orthorhombic GeSbS (space group Pnna); HSE06 + spin-orbit coupling; intrinsic Seebeck coefficient at 900 K -710 μV/K
rhombohedral Sn₄GeTe₄Se (space group R3m); r2SCAN + spin-orbit coupling (remark: The undoped crystal's own electrons and holes change the coefficient by 10 μV/K or more up to 10¹⁸ per cm³ at 300 K, up to 10¹⁹ at 600 K and up to 10²⁰ at 900 K, and the second set's often at heavier doping and lower temperature too. Those values, of which some even have their sign reversed, hang on the gap, and on giving electrons and holes the same relaxation time. r2SCAN usually makes a gap too narrow. HSE06 gives these bands a gap of 0.17 eV); intrinsic Seebeck coefficient at 900 K -21 μV/K